Task: estimate the r2SCAN+rVV10 result for Rb₂KLuI₆ (rubidium potassium lutetium iodide) (Fm3̄m, no. 225).
Answer: electron effective mass 1.20 m₀

Task: estimate the r2SCAN meta-GGA result for CaNbSbO₆ (P3̄1c, no. 163).
Answer: electron effective mass 1.00 m₀

Q: What does r2SCAN+U give for NbMo₂O₆ (niobium molybdenum oxide) (P4₂nm, no. 102)?
A: The electron effective mass is 3.00 m₀.

Q: What does r2SCAN meta-GGA give for RbPd2O3 (R-3m)?
A: The electron effective mass is 4.90 m₀.

Task: estimate the r2SCAN meta-GGA result for Tl2Mg(SO4)2·6H2O (P21/c).
Answer: electron effective mass 1.00 m₀

Q: What does r2SCAN meta-GGA give for Li₂BaZrS₄ (lithium barium zirconium sulfide) (I4̄2m, no. 121)?
A: The electron effective mass is 1.10 m₀.

Q: What does r2SCAN+rVV10 give for BNH₂Br₂ (Cmc2₁, no. 36)?
A: The electron effective mass is 0.89 m₀.

As measured, Bi2Te3 (R-3m) has an electron mass of 0.58 m_e (tetradymite, density-of-states).
Q: What does r2SCAN+rVV10 give for tellurobismuthite (dibismuth tritelluride)?
A: The electron effective mass is 0.17 m₀.

Q: What does r2SCAN meta-GGA give for CuAuGa₂O₄ (copper gold gallium oxide) (P6̄m2, no. 187)?
A: The electron effective mass is 0.47 m₀.

Q: What does r2SCAN meta-GGA give for CuMgScS₃ (copper magnesium scandium sulfide) (P2₁/m, no. 11)?
A: The electron effective mass is 0.59 m₀.

Task: estimate the r2SCAN+rVV10 result for Tl₂PbUSe₄ (thallium lead uranium selenide) (P2/m, no. 10).
Answer: electron effective mass 1.60 m₀

Task: estimate the r2SCAN meta-GGA result for TbBi₂O₄I (P4/mmm, no. 123).
Answer: electron effective mass 0.24 m₀

Q: What does r2SCAN+rVV10 give for CsNaTiBr6 (P312)?
A: The electron effective mass is 8.20 m₀.

Q: What does r2SCAN+rVV10 give for C₇H₁₆N₂O₄ (P2₁, no. 4)?
A: The electron effective mass is 5.30 m₀.

Q: What does r2SCAN+rVV10 give for Rb₄AsCl (I4₁/amd, no. 141)?
A: The electron effective mass is 0.21 m₀.

Task: estimate the r2SCAN meta-GGA result for IrS₂Br (R3̄m, no. 166).
Answer: electron effective mass 0.58 m₀

Task: estimate the r2SCAN meta-GGA result for MgCdPu2O8 (Cmmm).
Answer: electron effective mass 4.90 m₀

Task: estimate the r2SCAN meta-GGA result for CsNaNiH₆ (cesium sodium nickel hydride) (P312, no. 149).
Answer: electron effective mass 1.50 m₀

Q: What does r2SCAN+U give for Ga₂TiF₈ (gallium titanium fluoride) (C2/m, no. 12)?
A: The electron effective mass is 5.80 m₀.

Q: What does r2SCAN+rVV10 give for CsCuZnS₂ (cesium copper zinc sulfide) (Cmme, no. 67)?
A: The electron effective mass is 0.45 m₀.

Task: estimate the r2SCAN+rVV10 result for Mo₂SBr₂ (Cmcm, no. 63).
Answer: electron effective mass 1.40 m₀

Task: estimate the r2SCAN meta-GGA result for rutile-type zirconium oxide.
Answer: electron effective mass 0.99 m₀

Q: What does r2SCAN+rVV10 give for Sr₈As₅I (I4̄, no. 82)?
A: The electron effective mass is 1.30 m₀.

Q: What does r2SCAN+rVV10 give for CsTl₂MgCl₅ (cesium thallium magnesium chloride) (Immm, no. 71)?
A: The electron effective mass is 0.97 m₀.

Q: What does r2SCAN+rVV10 give for Sr₂AgN (strontium silver nitride) (R3̄m, no. 166)?
A: The electron effective mass is 0.21 m₀.

Q: What does r2SCAN+U+rVV10 give for Cs₂CuFeBr₆ (cesium copper iron bromide) (I4/mmm, no. 139)?
A: The electron effective mass is 0.71 m₀.

Task: estimate the r2SCAN meta-GGA result for Ba2HgO3 (R-3m).
Answer: electron effective mass 1.30 m₀

Q: What does r2SCAN+rVV10 give for Fr4BeBi2 (R-3m)?
A: The electron effective mass is 0.21 m₀.

Q: What does r2SCAN+rVV10 give for C₂H₁₈N₈O₈P₂ (P1̄, no. 2)?
A: The electron effective mass is 0.82 m₀.

Q: What does r2SCAN+rVV10 give for Sr₂ZnP₂ (strontium zinc phosphide) (Ibam, no. 72)?
A: The electron effective mass is 0.66 m₀.

Q: What does r2SCAN meta-GGA give for Ag₂P₂O₇ (C2/c, no. 15)?
A: The electron effective mass is 3.50 m₀.

Task: estimate the r2SCAN meta-GGA result for EuSbO₂I (Cmcm, no. 63).
Answer: electron effective mass 0.63 m₀